Computed values

* YB6 (Pm-3m), Cr substituting for Y, 1 in 4: r²SCAN (remark: doubtful: the result may have an error that comes from the set-up or the analysis) mean distance from the doped site to its 24 nearest neighbours 3.099 Å